Calculated properties

formula & symmetry & theory & remark & result \\
\hline
CuTi$_6$Te$_2$ & P$\bar{6}$2m & SG4 & doubtful: the average over energy may be far from the value at the Fermi level itself, and can even change the other way & DOS near E$_F$ (about ±0.2 eV) 0.701 states/eV per atom \\
NaKZnS2 & P3m1 & PET-OMat-S (machine-learned potential) & - & E$_{form}$ -0.66 eV atom⁻¹ \\